Simulation summary

PBEsol gives Si: silicon with 2 Pt and 2 H added, structure 9f0208 an energy from the start of -0.11 eV.